Computed values

compound & space group & method & remark & highest phonon wavenumber at q = 0 (without LO–TO splitting) [cm-1] \\
\hline
AgNiZn2 & No. 123 & PET-OMat-S (machine-learned potential) & without LO-TO splitting & 209 \\
FeNbTi2V2 & No. 12 & PET-OMat-S (machine-learned potential) & without LO-TO splitting & 377 \\